| compound | symmetry | system | method | Bader charge of Hf (ground state) [e] | change in the Bader charge of Hf (from the perfect crystal) [e] |
|---|---|---|---|---|---|
| monoclinic HfO2 | P21/c | As on O's site, charge +1, on the O site with 3 Hf at 2.04 to 2.14 Å, atom: Hf with 6 O at 2.08 to 2.23 Å and 1 As at 2.50 Å, 2.4 Å from the defect | r²SCAN | 2.48 | -0.17 |